First-principles data

Calculations on interstitial H near the interface between nitrided SiO2 and the polar faces of 4H-SiC (1.0 Å into the amorphous SiO2 from interface 2, the C face, (000-1), of 4H-SiC against nitrided SiO2, bonded to 1 O at charge +1, bonded to 1 O at charge -1) with DFT-HSE06 (remark: one site in one model; the H stays a proton, with its electrons on the stack's own atoms; this method missed its lab check) yield a (0/-1) charge transition level above the VBM of amorphous SiO2 of 3.67 eV and a CTL (0/-1) depth below the a-SiO2 CBM of 3.80 eV. With DFT-HSE06, we obtain for a near-interface O vacancy in interface model 2 of SiO2 on Si(001) (5.2 Å from interface 1 in a-SiO2, coordinated by 2 Si) (remark: one site in one model; one charge is only metastable; this method missed its lab check) a (+1/0) charge transition level above the VBM of amorphous SiO2 of 2.13 eV and a CTL (+1/0) depth below the a-SiO2 CBM of 5.34 eV.